At the BEEF-vdW on rescaled rev-vdW-DF2 geometries level, a substitutional Sb atom in the top layer of Mo(110) (remark: the same calculation in rev-vdW-DF2 missed its lab check on pure metals) shows a substitution energy (Sb taken from gaseous SbH3 minus 3/2 H2, Mo returned to solid Mo) of -3.16 eV and a segregation energy (from the like site 4.4 Å deep, negative if this site is favored) of -2.58 eV.